DFT results

r2SCAN predicts that Mn₅Co₆Si (Immm, no. 71) has a formation energy of -0.2 eV/atom. r2SCAN gives Ni₅Pt₄ (I4/mmm, no. 139) a formation energy of -0.1 eV/atom. r2SCAN+rVV10 predicts that Y₃CBi (Pm3̄m, no. 221) has a formation energy of -0.7 eV/atom. r2SCAN gives YCuSi₂ (Cmcm, no. 63) a formation energy of -0.6 eV/atom. r2SCAN predicts that niobium germanium carbide MAX phase has a formation energy of -0.6 eV/atom. r2SCAN+rVV10 predicts that GaCrSe₃ (Pnma, no. 62) has a formation energy of -0.8 eV/atom. r2SCAN gives Y₄CoGe₈ (Cm, no. 8) a formation energy of -0.7 eV/atom. r2SCAN gives LaO(O2) (Cmcm) a formation energy of -2.3 eV/atom. r2SCAN+rVV10 gives HgIn₄Te₃ (I4/mcm, no. 140) a formation energy of -0.2 eV/atom. r2SCAN predicts that potassium hexafluoroosmate(V) (KOsF₆) (R3̄, no. 148) has a formation energy of -2.4 eV/atom. r2SCANh predicts that Sr₂P₂S₆ (P2₁/c, no. 14) has a formation energy of -1.3 eV/atom. PBEsol predicts that YGe3 (Cmcm) has a formation energy of -0.5 eV/atom. r2SCAN predicts that Sr3Ge4O12 (Im-3m) has a formation energy of -2.0 eV/atom. r2SCAN predicts that ZrFe₃ (R3̄m, no. 166) has a formation energy of -0.1 eV/atom. r2SCAN+rVV10 gives K₂DyCl₅ (Pnma, no. 62) a formation energy of -2.6 eV/atom. r2SCAN predicts that Gd₂ZrO₅ (P2₁/c, no. 14) has a formation energy of -3.7 eV/atom.